DFT results

monoclinic BiSb3Se4Cl4 (space group Cm, No. 8) was studied in MACE-MPA-0+D3(BJ) (machine-learned potential), where its ΔHf equals -0.67 eV/atom. Within PET-OMat-S (machine-learned potential), a (100)-oriented tetragonal BaMnFeAs2 surface (space group I-4m2, No. 119) (t_film = 7.9 Å) is found to have a surface energy of 0.78 J/m2. hexagonal La3Ag2NiGa3 (space group P-62m, No. 189) was studied in BEEF-vdW, where its ΔHf equals -0.47 eV/atom. Within GGA-PBEsol, a thin film exposing the (0001) face of CoNi2 (~12 Å thick ({111} of the parent cubic lattice)) is found to have a lattice constant a of 2.452 Å, a mean nearest-neighbour distance of 2.425 Å and a thickness between the outermost atoms of 9.924 Å. Within vdW-DF-cx, a (110)-oriented tetragonal ScZr4Cu surface (space group P4/mmm, No. 123) (t_film = 4.5 Å) is found to have a work function Φ of 3.13 eV. The (110) surface of AgAsO3 (space group C2/m) (12.2 Å film) was studied in DFT-LDA, where its surface energy equals 0.94 J/m2. tetragonal Ti6MoCu (space group I4/mmm, No. 139) was studied in r²SCAN+SOC, where its calculated electronic band gap equals 0.00 eV. Within HSE12, Ta substituting for Ir in IrAl3 (space group P63/mmc) (12.5% Ta) is found to have a density of states within about 0.4 eV of the Fermi energy of 0.110 states/eV per atom. tetragonal Pt3In (space group I4/mmm, No. 139) was studied in BLYP (remark: doubtful: it includes the strain energy of another functional's geometry), where its ΔHf equals -0.18 eV/atom. a (001)-oriented monoclinic HfTiN surface (space group C2/m, No. 12) (t_film = 9.7 Å) was studied in r2SCAN meta-GGA (remark: doubtful: the average over energy may be far from the value at the Fermi level itself, and can even change the other way), where its density of states within about 0.2 eV of the Fermi energy equals 0.827 states/eV per atom. Within vdW-DF3-opt1, Y_Sc in a sheet of ScI3 (1 out of 8) is found to have an ionization potential of 6.26 eV. Within HSEsol, the (110) surface of CoNiCu3Al5 (space group P4mm) (4.1 Å film) (remark: doubtful: it includes the strain energy of another functional's geometry) is found to have a surface energy of 1.53 J/m2. Vac_B× in orthorhombic Fe2PdAl2B2 (space group Cmmm, No. 65) (supercell of 35 atoms) was studied in HSE06 hybrid DFT (remark: doubtful), where its total magnetic moment per cell equals 18.1 Bohr magnetons. Within DFT-LDA, the (100) surface of W2Mo8Cr (space group C2/m) (22.9 Å film) (remark: doubtful: it includes the strain energy of another functional's geometry) is found to have a surface energy of 4.03 J/m2. Within GGA-PBEsol, a neutral In vacancy (site 2 of 4) in In2AlAsSb2 (space group Pm) (24-atom cell, from the pure elements) (remark: doubtful: it includes the strain energy of another functional's geometry) is found to have a defect formation energy of 1.87 eV. MoCuRu3Ni3 (space group Pmm2) was studied in r2SCAN meta-GGA, where its calculated electronic band gap equals 0.00 eV.